When the reaction of RuF5 with HCl to form RuClF4 and HF in the gas phase is calculated with transition-state theory with Eckart tunneling on CCSD(T)//ωB97X-D3(BJ) (remark: the same calculation in ωB97M-V missed its lab check on rates; in ωB97M-V at 300 °C it's limited by collisions, so only an upper bound; overstated, as the saddle lies below the reactants; its basis overbinds saddles with such heavy atoms, so the barrier is probably too low), the decadic logarithm of the reaction rate constant in cm³ per molecule per second at 100 °C in the high-pressure limit is -9.4, the decadic logarithm of the reaction rate constant in cm³ per molecule per second at 200 °C in the high-pressure limit is -9.4, the decadic logarithm of the reaction rate constant in cm³ per molecule per second at 300 °C in the high-pressure limit is -9.4 and the decadic logarithm of the reaction rate constant in cm³ per molecule per second at 400 °C in the high-pressure limit is -9.6.

We ran DD-PBE0 on F_O in amorphous In-Ga-Zn-O (In:Ga:Zn = 4:1:1) (mean across sites) (remark: a learned potential made the glass; not checked against measurements; the sites that gave a value needn't be typical; some of the neutral vacancies are shallow in r2SCAN, and may ionise in a larger cell) and found that its Fermi level, counted upwards from the conduction band minimum, at which the ion takes two electrons and parts into a neutral O vacancy and a distant ion (charge +1) is 0.54 eV.

We ran PBEsol ΔSCF on HSE06 geometries on an N atom (bonded to 3 Si at 1.65 to 1.71 Å; 4.6 Å from the defect's centre; 3.7 Å into the amorphous Si3N4 from the interface at the N face (000-1) of Al0.25Ga0.75N) at an N vacancy (charge -1; 0.8 Å into the Al0.25Ga0.75N from the interface at the N face (000-1) of Al0.25Ga0.75N) in a stack of Si3N4/Al0.25Ga0.75N (polar faces) (remark: atoms' shifts narrowly missed their lab check; one small model of the interface; includes this model's interface dipole) and found that its ΔBE(N 1s) vs. the interior average of defect-free Al0.25Ga0.75N is -0.49 eV, its initial-state (IS) core-level shift ΔEIS of N 1s, with the mean binding energy inside the defect-free Al0.25Ga0.75N taken as zero is -1.31 eV and its ΔEB(N 1s), final-state component, referred to the average line inside the Al0.25Ga0.75N in the defect-free structure is 0.82 eV.

When a Ni atom (in H3N2Ni; bonded to 2 N, and to 2 O of the surface) of the adsorbed product of the step O-Ni(acac)* + N2H4 → O-Ni(NHNH2)* + Hacac (earlier: Ni(acac)2 binds at O-H and loses acac as Hacac) on α-cristobalite SiO2 (101) with silanol number αOH = 4.9 nm⁻² (single silanols) (surface coverage 0.61 nm⁻²) is calculated with HSE06 ΔSCF on r2SCAN+rVV10 geometries (remark: not checked against measurements; the product may have lower forms; less sure, as electrons probably drifted into a level that the hole pulls down; less sure for a transition metal in a compound), the core-level Ni 2p3/2 binding-energy shift (relative to Ni bonded to 4 O in gaseous Ni(acac)2) is 0.08 eV.

We ran HSE06 on the complex formed by a N dopant on a S site and a N dopant on a S site (NS–NS) in 2H-molybdenum disulfide (2H polytype, at the measured lattice, charge 0, D3h symmetry, local vibrational mode: the highest of 4, mainly a stretch of N-N) (remark: the structure may be metastable in r2SCAN) and found that its harmonic wavenumber is 833 cm-1.

When the complex formed by a Sr dopant on a Zr site and a Ge dopant on a Zr site (SrZr–GeZr) in monoclinic zirconia (space group P21/c) (charge -1, spin 1/2, about C1 symmetry, nucleus: Sr with 7 O at 2.29 to 2.57 Å, part of the defect, 4.45 Å from the atom with the most spin) is calculated with HSE06 (remark: this charge is never the stable one; the isotropic part lacks core polarization), the strontium-87 Fermi-contact hyperfine coupling is -7.59 MHz and the axial hyperfine constant b(⁸⁷Sr) (with A∥ = a + 2b) is -2.07 MHz.

We ran PBEsol on HSE06 geometries on the complex formed by a Mg dopant on an Al site and a Ga dopant on an Al site (MgAl–GaAl) in theta-alumina (charge +1, spin 1, on the Al site with 4 O at a mean 1.77 Å and the Al site with 6 O at a mean 1.93 Å, about C1 symmetry, nucleus: O with 2 Al at 1.83 to 1.97 Å and 1 Mg at 2.12 Å, with the most spin) and found that its isotropic ¹⁷O hyperfine constant A_iso is -9.35 MHz, its anisotropic part b of the ¹⁷O hyperfine interaction (A∥ = a_iso + 2b) is -34.7 MHz, its e²qQ/h for ¹⁷O is -6.68 MHz and its net spin within the atom's Voronoi cell is 0.471 electrons.

We ran HSE06 on r2SCAN geometries on the recoil ejection of O from the surface of bare bixbyite In2O3(111) (kick 25° from the outward normal at a random open azimuth to the outermost O, which has 3 O-In bonds to the surface, 1.78 nm² cell at 0 K) (remark: not checked against measurements; not converged with the k-mesh) and found that its energy to remove a neutral O atom to infinity without relaxation is 5.80 eV.

We ran RPBE on r2SCAN geometries on Zn interstitial in a-Ni50Ta50 (largest-void insertion with ionic relaxation, mean of the per-site values) (remark: not checked against measurements; a learned potential made the glass) and found that its heat of solution relative to bulk Zn is 0.75 eV and its E_sol at the saddle point of the easiest hop, referenced to bulk Zn is 1.84 eV.

We ran r²SCAN on Ni2Si (space group Pnma) (Co2Si-type structure, axes b < a < c, in shear on (101) along [010], other stresses relaxed) and found that its volumetric strain at a shear strain of 19.2% is 1.5 % and its volumetric strain at a shear strain of 21% is 1.5 %.

When V_O + H near the interface of amorphous HfO2 on single-layer WS2 (1.1 Å into the a-HfO2 from interface 1) is calculated with r2SCAN+rVV10 (remark: one site in one model; the defect moves or rebonds away from this site; a lower structure may be missing; the passivant doesn't stay bonded at the defect; includes a wider rearrangement of the stack; not checked against measurements), the ΔE of passivation with a H2 molecular reference at EF = E_midgap(1L WS2), negative = exothermic is -0.69 eV.

We ran rev-vdW-DF2 on the band of the antisymmetric C-H stretch of CH3 bonded to C (6 modes per cell) at the reacting site before the step O-SiH2(NHtBu)* + H2O → O-SiH2(OH)* + tBuNH2 (earlier: SiH2(NHtBu)2 binds at O-H and loses NHtBu as tBuNH2) on amorphous InGaZnO4 with 6.9 OH per nm² (1.2 nm² cell) (remark: such values missed their lab check in r2SCAN+rVV10; one small patch, and a learned potential made the glass) and found that its ω_harm (intensity-weighted mean) is 3000 cm-1.

We ran optB88-vdW//rev-vdW-DF2 on CH2NH adsorbed on Al/Cu-terminated θ-CuAl2 (101) slab (remark: the same calculation in rev-vdW-DF2 missed its lab check on binding energies) and found that its harmonic-oscillator adsorption free energy at 10 Pa, 200 °C is -0.36 eV, its harmonic-oscillator adsorption free energy at 10 Pa, 300 °C is -0.09 eV and its harmonic-oscillator adsorption free energy at 10 Pa, 400 °C is 0.18 eV.

We ran r²SCAN on a Ga atom (bonded to 4 O at 1.84 to 1.91 Å) in amorphous Ga2O3 (pristine, quenched model 7) (remark: such values missed their lab check; a learned potential made the glass) and found that its ⁷¹Ga quadrupole coupling constant (C_Q) is 18.1 MHz and its quadrupolar asymmetry parameter ηQ is 0.78.

When the gas-phase protolysis Mo((CH3)3CN)2Cl2 + N2H4 → Mo((CH3)3CN)2(NH2NH)Cl + HCl is calculated with ωB97M-V//ωB97X-D3(BJ), the Eckart κ(T) for the highest transition state at T = 100 °C is 1, the Eckart κ(T) for the highest transition state at T = 200 °C is 1, the Eckart κ(T) for the highest transition state at T = 300 °C is 1 and the Eckart κ(T) for the highest transition state at T = 400 °C is 1.

We ran LAK ΔSCF on r2SCAN geometries on an O atom (neighbours Zn at 2.04 Å (which has 4 O), In at 2.15 Å (6 O), In at 2.17 Å (5 O), In at 2.42 Å (6 O); 3.99 Å from the defect) at an O vacancy holding one H (charge +1; as H on metal; the missing O was bonded to 3 In; nearest metals In at 2.1 Å, In at 2.2 Å, In at 2.5 Å, Zn at 3.1 Å and Zn at 3.1 Å) in amorphous In-Zn-O with In:Zn = 2:1 (remark: not checked against measurements; a learned potential made the glass; without the cell's charged background, about 0.2 eV higher per unit of positive charge) and found that its O 1s chemical shift in binding energy, referenced to the average of all O sites in the defect-free film is 0.64 eV.

When an intermediate complex in the ligand exchange Sn(C2H5)Cl + Zn(C2H5)2 → Sn(C2H5)2 + Zn(C2H5)Cl in the gas phase (off-pathway species, S = 0, with both reactant-side and product-side bonds) is calculated with ωB97X-D3(BJ), the zinc–chlorine distance for the bond that the reaction forms is 2.31 Å and the MBO(Zn–Cl) for the bond formed during the reaction is 0.63.

When a silicon dangling bond back-bonded to three carbon atoms near the interface of SiO2 with the (1-100) face of 4H-SiC (0.2 Å into the 4H-SiC from interface 1, total charge 0, reaction: Si• + H2O → Si-OH + H) is calculated with LC-ωPBE + transition-state theory with a kT/h prefactor (remark: one path at one site in one model; the products have a lower arrangement; not checked against measurements), the log10 k_−1 (k_−1 in s⁻¹, reverse step, ZPE-corrected) at 125 °C is 0.5 and the log10 k_−1 (k_−1 in s⁻¹, reverse step, ZPE-corrected) at 400 °C is 5.8.

We ran r²SCAN on ordered Zn-for-Ge substitution (1 per 16 Ge sites) in germanium (space group Fd-3m) (electrically neutral F-43m cell of Ge15Zn, shear loading along [11-2] on (111), fully relaxed apart from the imposed shear) and found that its stored elastic energy under 21% shear deformation is 87.5 meV/atom, its stored elastic energy under 24.5% shear deformation is 115.3 meV/atom, its stored elastic energy under 28% shear deformation is 144.6 meV/atom, its stored elastic energy under 31.5% shear deformation is 174.7 meV/atom, its stored elastic energy under 35% shear deformation is 204.6 meV/atom and its stored elastic energy under 38.5% shear deformation is 234.5 meV/atom.

We ran HSE06 on the complex formed by an O vacancy and an Al dopant on an Y site (VO–AlY) in cubic yttrium oxide (space group Ia-3) (charge -1, spin 1/2, on the Y site with 6 O at a mean 2.28 Å, about C1 symmetry, nucleus: Y with 5 O at 2.15 to 2.37 Å, 3.62 Å from the atom with the most spin) (remark: hardly checked against measurements for such a metal; the orbital term is left out, and may be large; the isotropic part lacks core polarization) and found that its isotropic part of the ⁸⁹Y hyperfine tensor is -26.1 MHz and its ⁸⁹Y uniaxial hyperfine constant (A∥ − a_iso)/2 is -2.98 MHz.

We ran rev-vdW-DF2 on WO2* → WO* + O* on Si-terminated tetragonal WSi2(112) with 12.1 O/nm² preadsorbed (supercell area of 1.24 nm²) (remark: this method missed its lab check on clean surfaces' barriers; the surface itself rearranges; the layer rearranges into a higher form than its reference, and a lower one may exist; an adsorbed state may be short-lived; may include a further rebuilding of the surface; no saddle, and the path may rise further) and found that its energy of the highest point on the proposed path relative to the adsorbed reactant is 2.07 eV.

We ran HSE06 on r2SCAN geometries on an In atom (bonded to 5 O; 2.95 Å from the defect) at interstitial H (charge +1; as a hydroxyl; nearest metals Ga at 2.2 Å, Ga at 2.5 Å, In at 2.7 Å, In at 2.8 Å and Ga at 2.8 Å) in amorphous In-Ga-O with In:Ga = 2:1 (remark: such values missed their lab check, which had only other elements; a learned potential made the glass) and found that its nuclear quadrupole interaction constant C_Q(¹¹⁵In) is -139 MHz.

We ran r2SCAN+rVV10 on the ligand transfer F* + SiFCl3 → Cl* + SiF2Cl2, which hands Cl to a top Hf atom (originally bonded to 5 F and 3 O) on fluorinated m-HfO2(-111), F areal density 18.3 × 10¹⁴ cm⁻² (1.31 nm² supercell) (remark: the starting site has a lower form; the surface is metastable, as it has a lower form) and found that its Cl-Hf separation at the saddle point (bond formed in the reaction) is 2.71 Å, its Si-F separation at the saddle point (bond formed in the reaction) is 1.78 Å, its Si-Cl separation at the saddle point (bond broken in the reaction) is 2.31 Å, its F-Hf separation at the saddle point (bond broken in the reaction) is 2.12 Å and its lower limit of the imaginary vibrational frequency at the transition state is 56 cm-1.

When one impact of a neutral 15 eV He atom on bare W(100) surface (normal incidence, aim line 1.86 Å off one topmost W and 1.91 Å off a second topmost W, 0 K, frame of greatest force on the projectile) is calculated with r2SCAN+rVV10 on r2SCAN geometries (remark: not checked against measurements; one trajectory, not a mean), the relative potential energy (reference: substrate at rest, projectile far from the surface) is 13.44 eV.

We ran rev-vdW-DF2 on the band of the antisymmetric C-H stretch of CH3 bonded to N (the lower in wavenumber of 2 such; 3 modes per cell) at the reacting site after the step N-H* + Hf(NEtMe)4 → N-Hf(NEtMe)3* + HNEtMe on Si(100)-(2×1):H,NH2 (one of each per dimer, NH2 at the same end of every dimer in a row) (1.2 nm² surface cell) (remark: the product may have lower forms) and found that its average length of the bonds undergoing the stretching vibration is 1.111 Å.

When the reaction Si-N + CH3OH → Si-OCH3 + H-N of one molecule with one Si-N bond in amorphous SiBCN (hydrogen content 8 at.%, cell composition Si28B24N54C8H10) (for one representative 1.75 Å Si–N bond, attacked Si coordinated by 4 N, leaving N by 3 Si, at 99° and 125° to the breaking bond) is calculated with r2SCAN+rVV10 (remark: barely checked against measurements; the glass is a bond-switching model; other bonds change too; this glass's gap and easiest reactions may be those of defects; probably about 0.2 eV too low, to judge by coupled cluster on molecules; the attacked bond doesn't fully break), the ΔE‡ (relative to the separated gas molecule and glass) is 2.99 eV and the reaction barrier measured from the molecule's most stable state beside the bond is 3.95 eV.

We ran transition-state theory on r2SCAN+rVV10 on the reaction Cl* + H* → HCl(g) (recombinative desorption) at two bonded surface atoms (Ga-Cl and P-H) on otherwise clean GaP(110) (cell area 1.25 nm²) (remark: this method missed its lab check on barriers; the products lie above the transition state) and found that its log₁₀(k/s⁻¹) for barrier crossing at 400 °C is 2.5, its log₁₀(k/s⁻¹) for barrier crossing at 550 °C is 4.4 and its log₁₀(k/s⁻¹) for barrier crossing at 700 °C is 5.8.

When the complex formed by a S dopant on a N site and an O dopant on a N site (SN–ON) in cubic boron nitride (charge 0, Cs symmetry, atom: the defect's O, with 3 B as neighbours) is calculated with r²SCAN, the ωE (stiffest axis, all other atoms clamped) is 807 cm-1, the Einstein-oscillator wavenumber ν̃_E for one atom vibrating along its second-stiffest axis in an otherwise rigid lattice is 751 cm-1 and the lowest principal Einstein frequency of the atom with the rest of the lattice held fixed is 500 cm-1.

We ran r²SCAN on an O atom (bonded to 2 Ga and 1 Zn at 1.88 to 2.00 Å) in amorphous Ga-Zn-O with Ga:Zn = 1:1 (pristine, quenched model 7) (remark: such values missed their lab check; a learned potential made the glass) and found that its ¹⁷O quadrupole coupling constant (C_Q) is 4.08 MHz and its quadrupolar asymmetry parameter ηQ is 0.83.

When an O vacancy close to the o-HfO2(100)/a-SiO2 heterointerface (1.8 Å into the orthorhombic HfO2 from interface 1, total charge 0, reaction: the O vacancy + H2 → 2 H on its cations) is calculated with r2SCAN+rVV10 (remark: one path at one site in one model; an end point may not be fully relaxed; more than one step, with one saddle converged; not checked against measurements), the ETS − E(site⁰) − E(H2, gas) is 0.32 eV.

When an O atom (bonded to 3 Ga; 3.63 Å from the defect) at interstitial H (charge -1; as a hydroxyl; nearest metals Ga at 2.4 Å, Zn at 2.5 Å, In at 2.6 Å, Zn at 2.8 Å and Zn at 2.8 Å) in In-Ga-Zn oxide (amorphous, 1:3:2 metal atomic ratio) is calculated with r²SCAN (remark: such values missed their lab check; a learned potential made the glass; metals trap two of the electrons, and in HSE06 such forms are almost never as stable as charge +1), the ¹⁷O quadrupole coupling constant (C_Q) is 4.57 MHz and the quadrupolar asymmetry parameter ηQ is 0.85.

We ran transition-state theory on ωB97M-V//r2SCAN+rVV10 on the reaction Si2H6(g) → SiH3* + SiH3* (dissociative adsorption; SiH3 goes to the Sb atom and SiH3 to the Ga atom) at two bonded surface atoms (bare Ga and bare Sb) on bare GaSb(110) surface (1.58 nm² supercell) (remark: r2SCAN+rVV10 missed its lab check on barriers) and found that its log10 r (r in s⁻¹ per free site), from the gas phase at 1 Torr and 400 °C is -6.8, its log10 r (r in s⁻¹ per free site), from the gas phase at 1 Torr and 550 °C is -5.1, its log10 r (r in s⁻¹ per free site), from the gas phase at 1 Torr and 700 °C is -4.0, its log₁₀ of the first-order rate constant for reaction from the adsorbed state, in s⁻¹, at 400 °C is -0.7, its log₁₀ of the first-order rate constant for reaction from the adsorbed state, in s⁻¹, at 550 °C is 1.7 and its log₁₀ of the first-order rate constant for reaction from the adsorbed state, in s⁻¹, at 700 °C is 3.4.